Simulation summary

Q: What does r2SCAN+rVV10 give for monoclinic (P21/c) HfO2 with Gd on 12.5% of the cation sites and F on 6.25% of the anion sites (stress-free, one quasi-random Hf28Gd4O60F4 cell)?
A: The average Bader charge per Gd atom is 2.21 e, the average Bader charge per Hf atom is 2.72 e, the average Bader charge per O atom is -1.36 e and the average Bader charge per F atom is -0.81 e.